Formula, Space group, Theory, Result
monoclinic Au2Ho7Te2, No. 12, r²SCAN, per-atom electron population of the occupied Ho(5d) states 2.1; centroid of the occupied Ho 5d PDOS (E_F = 0) -2.05 eV; per-atom electron population of the occupied Au(5d) states 9.4; centroid of the occupied Au 5d PDOS (E_F = 0) -5.36 eV; per-atom electron population of the occupied Te(5s) states 1.6; centroid of the occupied Te 5s PDOS (E_F = 0) -12.56 eV
Li4CrMoO6, C2, r2SCAN+U, energy above hull (E_hull) 21 meV per atom; theoretical density 4.21 g/cm³